Calculated properties

At the r2SCAN+rVV10 level, the reaction Cl* + H* → HCl(g) (recombinative desorption) at the two atoms of one dimer (Si-Cl and Si-H) on otherwise hydrogen-covered Si0.75Ge0.25(001)-(2×1) surface (2.41 nm² cell) (remark: one random arrangement of the alloy) shows a zero-point correction to ΔE_rxn, to the separated products of -0.08 eV.
According to GGA-PBEsol, the Σ3 (111)[1-10] symmetric tilt grain boundary in fcc Rh (remark: not checked against measurements) has an ideal work of separation of 4.78 J m-2.
According to r2SCAN+rVV10, one HCl molecule in amorphous SiC:H dielectric whose H atomic fraction is 42% (represented by Si40C44H60) (at one cell's lowest site, centred 1.76 Å from the nearest atom of the undisturbed glass, closest contact H to H 1.44 Å, at rest) (remark: the glass is a bond-switching model; for the intact gas, which may also react with the glass) has a harmonic wavenumber ν̃ of the highest-frequency guest mode in a rigid glass matrix of 2380 cm⁻¹, a guest harm. vib. freq. (2nd highest, glass fixed) of 610 cm⁻¹, a 3rd highest harmonic frequency from the guest-only partial Hessian of 460 cm⁻¹, a harmonic wavenumber ν̃ of the 4th highest guest mode in a rigid glass matrix of 190 cm⁻¹, a harmonic wavenumber ν̃ of the 5th highest guest mode in a rigid glass matrix of 150 cm⁻¹ and a harmonic wavenumber ν̃ of the 6th highest guest mode in a rigid glass matrix of 100 cm⁻¹.
At the ωB97M-V//ωB97X-D3(BJ) level, gaseous FeO(OH)2 (name: dihydroxooxoiron) (remark: a ground state's spin is unsure; spin-contaminated) shows an energy of the optimised cation relative to the vertically ionised molecule of -0.22 eV.
According to r2SCAN+rVV10, the reaction MoO2Cl2 → MoO2Cl* + Cl* at a full inhibitor layer of methanethiol (bound by MeSH → CH3S* + ½ H2; 7.8 per nm²) on bare molybdenum(110) (1.54 nm² cell) (remark: not checked against measurements; a product has no bond to the surface, and might desorb; includes a rearrangement of the surface; the inhibitors move aside, over an unknown barrier) has a ΔE, separated reactants → adsorbed products of -0.79 eV.
At the r2SCAN+rVV10 level, wurtzite Al0.67Sc0.33N with Mg on 8.33% of the cation sites and O on 8.33% of the anion sites (stress-free, one quasi-random Al28Sc16Mg4N44O4 cell) (remark: this method missed its lab check) shows an electromechanical coupling factor kt² of 27.4 %.
At the r2SCAN+rVV10 level, CF adsorbed on bare NiAl(110) (coverage 1.08 per nm², intact) (remark: at best metastable, as a reacted form is lower in r2SCAN+rVV10) shows an adsorbate net charge from Bader analysis of -1.39 e, a work function change upon adsorption of 0.20 eV and a modulus of the adsorbate's Hirshfeld-projected spin magnetic moment of 0.00 μ_B.
At the DD-PBE0 on HSE06 geometries level, F_{O}–H_{i} in ordered Hf0.5Zr0.5O2 [Pc] (polar orthorhombic phase, Hf and Zr in alternate (001) planes, charge -1, spin 1/2, on the O site with 1 Hf and 2 Zr at a mean 2.11 Å, about C1 symmetry, nucleus: Zr with 6 O at 2.12 to 2.48 Å, 1 F at 2.15 Å and 1 H at 2.16 Å, with the most spin) (remark: not checked against measurements; this charge is never the stable one) shows a ⁹¹Zr nuclear quadrupole coupling constant (NQCC) of 32.9 MHz.
At the scalar-relativistic Hartree-Fock level, the isolated neutral Hf–Ta diatomic system (lowest electronic state found, relative to the separate atoms) (remark: not checked against measurements; lacks spin-orbit coupling, which matters here) shows an interaction energy ΔE_int at 1.8 Å of 6.101 eV, an interaction energy ΔE_int at 2 Å of 2.236 eV and an interaction energy ΔE_int at 2.2 Å of 0.894 eV.
At the ωB97M-V//ωB97X-D3(BJ) level, the dissociation of Ni(CO)2⁺ into Ni(CO)⁺ and CO in the gas phase (remark: not checked against measurements; unsure, as CCSD(T) disagrees; the double hybrid and the other functionals disagree) shows a dissociation energy D_0 of 1.59 eV.
According to scalar-relativistic ωB97M-V, the isolated neutral Sc–Pd diatomic system (lowest electronic state found, relative to the separate atoms) (remark: not checked against measurements) has an interaction energy ΔE_int at 0.25 Å of 9974.9 eV, an interaction energy ΔE_int at 0.3 Å of 6628.7 eV, an interaction energy ΔE_int at 0.35 Å of 4447.9 eV, an interaction energy ΔE_int at 0.4 Å of 3108.3 eV, an interaction energy ΔE_int at 0.45 Å of 2242.0 eV and an interaction energy ΔE_int at 0.5 Å of 1656.5 eV.
At the r2SCAN+rVV10 level, a shorted capacitor of tetragonal (P4mm) KNbO3 (001) between Au(001) electrodes (17 cation planes thick, ending in NbO2, fcc Au strained to fit the film, abrupt single-domain model) (remark: not checked against measurements) shows an algebraically smaller principal strain of the electrode made commensurate with the film (compression negative) of -3.5 % and a maximum principal strain of the electrode matched to the film (tensile positive) of -3.5 %.
At the PBE0-D3(BJ)//ωB97X-D3(BJ) level, gaseous HfF4(OMe2) (name: (dimethyl ether)tetrafluorohafnium) (remark: not checked against measurements) shows a vertical ionisation energy (VIE) of 11.53 eV and an AIE (cation is a loosely bound fragment complex) of 10.12 eV.
According to HSE, interstitial O in amorphous In-Zn oxide (In:Zn = 2:1) (at a site where it rests at charge 0 as a peroxide ion, with O bonded to In at 2.11 Å, In at 2.23 Å, and O bonded to Zn at 1.97 Å, In at 2.20 Å) (remark: a learned potential made the glass; not checked against measurements, and a related check on crystals missed; a single hole may be bound too weakly; one site in one model) has a (-1/0) acceptor level below the conduction band of -0.03 eV, a (-2/-1) double acceptor level below the conduction band of 0.73 eV, a (-1/0) acceptor level above the valence band of 2.00 eV and a (-2/-1) double acceptor level above the valence band of 1.23 eV.
According to DD-PBE0 on HSE06 geometries, the Y_{i} defect in diamond cubic Si (charge +1, spin 1, about C3v symmetry, nucleus: Si with 4 Si at 2.34 to 2.36 Å, 4.55 Å from the atom with the most spin, mean of 6 alike) (remark: the ground state is unsure; the isotropic part lacks core polarization) has an A_iso(²⁹Si) of -13.2 MHz and an anisotropic ²⁹Si hyperfine constant b (A∥ = a + 2b) of -0.08 MHz.
According to rev-vdW-DF2, a parallel bilayer of InSe in AbbA BccB stacking (under a vertical pressure of 0.5 GPa, sites lettered from the bottom, anions in capitals) (remark: not checked against measurements) has an electrostatic potential step Δφ across the slab (vacuum above minus below) of -10.9 mV, an interlayer shear frequency ωS in the rigid-layer model of 14.7 cm⁻¹, a rigid-layer breathing mode frequency of 26.3 cm⁻¹ and a ⟨φ⟩_top − ⟨φ⟩_bottom (layer averages of the electrostatic potential at the atoms) of -11.5 mV.
According to HSE06 on r2SCAN+rVV10 geometries, magnesium-doped zinc blende ZnO, 25 at.% on the cation sublattice (stress-free, one quasi-random Zn36Mg12O48 cell) (remark: not checked against measurements) has a relative energy with respect to the wurtzite phase of 26.5 meV per formula unit.
At the rev-vdW-DF2//r2SCAN+rVV10 level, Si2H6 adsorbed on bare amorphous InGaZnO4 (coverage 0.86 per nm², intact) (remark: not checked against measurements; one small patch, and a learned potential made the glass; at best metastable, as a reacted form is lower in r2SCAN+rVV10) shows a ΔE_ads (negative means binding) of -0.76 eV.
At the DD-PBE0 + transition-state theory with r2SCAN prefactors level, a-Ga-Zn-O (Ga:Zn = 2:1) containing an H_i defect (168-atom sample no. 3) (remark: a learned potential made the glass; the activation energy is too high, to judge by measurements) shows a base-10 logarithm of the defect diffusivity in cm²/s at 100 °C in the +1 charge state of -19.6, a base-10 logarithm of the defect diffusivity in cm²/s at 200 °C in the +1 charge state of -15.8, a base-10 logarithm of the defect diffusivity in cm²/s at 300 °C in the +1 charge state of -13.4 and a base-10 logarithm of the defect diffusivity in cm²/s at 400 °C in the +1 charge state of -11.7.
According to HSE, the F_{i} defect in wurtzite GaN (charge 0, spin 1/2, about Cs symmetry, nucleus: N with 4 Ga at 1.93 to 1.97 Å, 2.72 Å from the atom with the most spin) (remark: this charge is never the stable one) has a Np↑ − Np↓ in the atom's PAW sphere of 0.057 electrons.
According to harmonic transition-state theory on RPBE//rev-vdW-DF2, Mo(OH)* → MoO* + H* on the Si-terminated tetragonal MoSi2(112) surface has a log10(kf/s⁻¹) at 200 °C of -0.5, a log10(kf/s⁻¹) at 300 °C of 1.7, a log10(kf/s⁻¹) at 400 °C of 3.3 and a log10(k_rev/s⁻¹) at 300 °C, per site at unit coverages of 0.2.
At the ωB97M-V/SMD//B3LYP-D4 level, the initial intermediate in aqueous-phase Zr–O bond breaking by HF2⁻ in the Zr(OH)2F–OZr(OH)3 cluster model of ZrO2 (3 further explicit waters, etchant at 1 mol/L, a path on which the metal first binds the new group; at this point: with the bond whole and a new group other than water on the metal) shows a Zr-O WBO (bond to leaving group) of 0.47, a charge of the central Zr in Knizia's intrinsic atomic orbital scheme of 1.81 e and an IAO partial charge of the leaving oxygen atom of -0.83 e.
At the r2SCAN+rVV10 level, the 180° wall between polar domains on the (10-10) plane of wurtzite BN (the zigzag inversion boundary IDB*) shows a mean B bond length inside a domain of 1.563 Å, an average bond length of B at the domain wall of 1.556 Å and a mean boron bond length at the transition state of the moving domain wall of 1.545 Å.
According to r2SCAN+rVV10//rev-vdW-DF2, CH2NH* dissociation to CH2N* + H* at the (110) surface of tungsten (remark: not checked against measurements) has a ΔE_rxn (species adsorbed separately) of -0.65 eV.